Simulation summary

CuMnAs (P4/nmm), (100) facet, 5.3 Å thin film by DFT (PBE) (remark: not the ground state) -> density of states within about 0.2 eV of the Fermi level 0.657 states/eV per atom, spin polarisation near the Fermi level -17.19 %, largest spin moment on one atom 3.344 μB